[r2SCAN, against HSE06's band edges] BiScO3 [R3c], Bi on Sc's site: defect's donor level, below the conduction-band bottom = 2.73 eV, defect's acceptor level, above the valence-band top = 3.49 eV, defect's deepest level, from the nearer band edge = 1.56 eV
[r2SCAN, against HSE06's band edges] Cu2CdGeSe2S2 [C2], As on Se's site: defect's donor level, below the conduction-band bottom = 1.16 eV, defect's deepest level, from the nearer band edge = 0.12 eV, dopant acceptor level above the valence-band top = 0.12 eV
[r2SCAN, against HSE06's band edges] Sr2GeO4 (strontium orthogermanate) [Pna21], Ni in an interstitial position: defect's donor level, below the conduction-band bottom = 1.67 eV, defect's acceptor level, above the valence-band top = 4.49 eV, defect's deepest level, from the nearer band edge = 2.27 eV
[r2SCAN, against HSE06's band edges] TiV2O7 [Pa-3], Co on Ti's site: defect's donor level, below the conduction-band bottom = 2.44 eV, defect's acceptor level, above the valence-band top = 1.32 eV, defect's deepest level, from the nearer band edge = 1.32 eV, peak of the defect's emission = 1.67 eV, defect's classical barrier to capture = 1.59 eV
[r2SCAN, against HSE06's band edges] LiTa3O8 [P21/c], Zr on Ta's site: defect's donor level, below the conduction-band bottom = 4.19 eV, defect's deepest level, from the nearer band edge = 1.01 eV, defect's acceptor level, above the valence-band top = 1.01 eV
[r2SCAN, against HSE06's band edges] InAl2P3 [Cc], F in an interstitial position: defect's donor level, below the conduction-band bottom = 1.82 eV, defect's acceptor level, above the valence-band top = 0.50 eV, defect's deepest level, from the nearer band edge = 0.50 eV
[r2SCAN+rVV10, against HSE06's band edges] V2O5 (vanadium pentoxide) [C2/m], substitutional Rh impurity at the vanadium site: defect's donor level, below the conduction-band bottom = 2.12 eV
[a hydrogen-like model (on r2SCAN's band mass)] Zn2GaO2N [Cmc21], Cu in an interstitial position (remark: a hydrogen-like estimate): defect's donor level, below the conduction-band bottom = 0.03 eV
[a hydrogen-like model (on r2SCAN+rVV10's band mass)] CdIn4As4Se [R3m], Cu in an interstitial position (remark: a hydrogen-like estimate): defect's donor level, below the conduction-band bottom = 0.00 eV, defect's deepest level, from the nearer band edge = 0.00 eV
[r2SCAN, against HSE06's band edges] Pb5Zr3Ti2O15 (PZT 60/40) [Cm], substitutional Cu impurity at the Pb site: defect's donor level, below the conduction-band bottom = 2.85 eV, defect's acceptor level, above the valence-band top = 2.20 eV, defect's deepest level, from the nearer band edge = 1.67 eV, peak of the defect's emission = 0.76 eV, defect's classical barrier to capture = 0.10 eV
[a hydrogen-like model (on r2SCAN+rVV10's band mass)] In3GaSb4 [P-43m], P in an interstitial position (remark: a hydrogen-like estimate): defect's donor level, below the conduction-band bottom = 0.00 eV, defect's deepest level, from the nearer band edge = 0.00 eV
[r2SCAN, against HSE06's band edges] alpha-Ga4GeO8 [C2/m], Ir on Ge's site: defect's donor level, below the conduction-band bottom = 2.18 eV, defect's acceptor level, above the valence-band top = 3.58 eV, defect's deepest level, from the nearer band edge = 2.07 eV